PBEsol on rescaled r²SCAN geometries gives a freestanding nanowire (growth direction [111], diameter 1.26 nm) of AlSc in Pm-3m, #221 (38 atoms per repeat, as Al19Sc19, 300 K, current along the wire) (remark: not checked against measurements; partly reconstructed from the ideal cut; functionals differ widely on its moments) a ballistic conductance of 5.60 G₀, a ballistic conductance per cross-sectional area of 0.353 ×10¹⁵ S/m², a ratio to the bulk's ballistic conductance per area of 0.941 and a ratio to the bulk's conductivity (at the same constant relaxation time) of 0.295.